Calculated properties

At the DFT (r2SCAN) level, Sr<sub>3</sub>Zr<sub>2</sub>SnO<sub>9</sub> (Cmmm) shows a crystal density of 5.609 g/cm3, a ⟨d<sub>NN</sub>⟩ of 2.207 angstrom, a unit-cell parameter a of 5.816 angstrom, a lattice parameter b of 17.45 angstrom, a cell parameter along the c axis of 4.130 angstrom and a mean separation ⟨d⟩ between strontium and its 12 closest neighbors of 2.913 angstrom.
Experimentally, GeO2 (phase not stated) has a density of 4.25 g/cm³. According to DFT-PBE, germanium dioxide (P6<sub>3</sub>22) has a crystal density of 3.163 g/cm3 and a unit-cell parameter a of 5.210 angstrom.